| Formula | Case | Functional | Remark | Result |
|---|---|---|---|---|
| bare W(110) | surface W atom (bonded to 10 W, and to C of the adsorbate; level with the adsorbate-free surface's top heavy atom; one of 2 alike) beside intact adsorbed benzene, coverage 0.88 per nm² | r2SCAN+rVV10 | - | shortest bond length W-W 2.69 Å; longest bond length W-W 3.17 Å; bond length W-C (to the adsorbate) 2.43 Å |
| amorphous SiO2 surface with an OH density of 4.1 nm⁻² | reaction Ru(PhEt)(Et-chd) → Ru(PhEt)* + Et-chd (with further changes of bonds; Ru(PhEt)(Et-chd) = (1-ethyl-1,4-cyclohexadiene)(ethylbenzene)ruthenium), 1.45 nm² cell | optB88-vdW//r2SCAN+rVV10 | not checked against measurements; one patch of a glass that a learned potential made; other bonds change too; the slab has a lower form | reaction energy (from the separated reactants to the separated products) 0.59 eV |
| Br-covered Ge(111) | reaction H2(g) + Br* → H* + HBr(g) (exchange with a surface group; the two bonds swap partners) at a surface Ge atom, 1.25 nm² cell | transition-state theory on rev-vdW-DF2//r2SCAN+rVV10 | not checked against measurements; a higher saddle may lie on the way | log10 of the rate of crossing the barrier in s⁻¹ (from the gas at 1 Torr, per free site, 300 °C) -13.5; log10 of the rate of crossing the barrier in s⁻¹ (from the gas at 1 Torr, per free site, 400 °C) -10.9; log10 of the rate of crossing the barrier in s⁻¹ (from the gas at 1 Torr, per free site, 500 °C) -9.0 |
| amorphous InGaZnO4 with 6.9 OH per nm² | Cl atom (bonded to Ta; Cl-Ta 2.35 Å) of intact adsorbed TaCl5, coverage 0.86 per nm² | PBEsol ΔSCF on r2SCAN+rVV10 geometries | not checked against measurements; one small patch, and a learned potential made the glass; the surface is metastable, as it has a lower form; at best metastable, as a reacted form is lower; a bond of the surface opens | core-level Cl 2p3/2 binding-energy shift (relative to Cl bonded to Ta in gaseous TaCl5, 2.27 Å from its heavy neighbour) -3.23 eV |